| Formula | Symmetry | Functional | Electron mass (in the ab plane) [m_e] | Electron mass (along c) [m_e] |
|---|---|---|---|---|
| Cs2CaTa6Cl18 | R-3 | r2SCAN meta-GGA | 11 | 16 |